Simulation summary

orthorhombic ScIn$_{2}$N$_{3}$ in Cmc2$_{1}$, #36 (on the lattice of ScGa2N3) was studied in DFT (PBEsol), where its calculated band gap equals 1.25 eV.
cubic Mo$_{3}$W in Fm-3m, #225 was studied in DFT-LDA (remark: without LO-TO splitting), where its highest optical phonon frequency at Γ equals 228 cm^-1.
WSiC2 in Pmc21 was studied in DFT (PBEsol), where its compression modulus equals 243 GPa.
Within r2SCAN+rVV10+SOC, MgSnS2 in P63mc is found to have a V/N of 24.9 Å³/atom.